{"formula": "cubic GeSnO₃", "sg": "No. 221", "xc": "PET-OMat-S (machine-learned potential)", "cell volume per atom [Å³/atom]": 13.4}
{"formula": "EuMnCoAs2", "sg": "I-4m2", "case": "-2.4% uniaxial strain along [110]", "xc": "GGA-PBEsol", "magnetic moment [μB/atom]": 1.40}